G₀W₀@r2SCAN (with r2SCAN's spin-orbit coupling added) predicts that Ca4AgAsSe2 in I4/mmm has a calculated least direct gap by G0W0 with spin-orbit coupling of 2.55 eV and a calculated excess of the least direct gap over the band gap by G0W0 with spin-orbit coupling of 0.09 eV.

DD-r2SCANH with spin-orbit coupling gives double perovskite Sr2AlTaO6 in Fm-3m an excess of the least direct gap over the band gap by DD-r2SCANH of 0.00 eV.